Compound, Case, Method, Remark, ETS − E(separated reactants) [eV], Reaction barrier from the adsorbed state [eV]
bare TiN(100) slab, "reaction [C6H6N]* + Mo(cht)(CO)3 → [C6H6N]Mo(cht)(CO)2* + CO (Mo(cht)(CO)3 = tricarbonyl(cycloheptatriene)molybdenum) at a full inhibitor layer of aniline (bound by aniline → C6H6N* + ½ H2; 4.5 per nm²), 1.78 nm² supercell", rev-vdW-DF2//r²SCAN+rVV10, "not checked against measurements; from a constrained structure, not a true saddle", 5.00, 5.44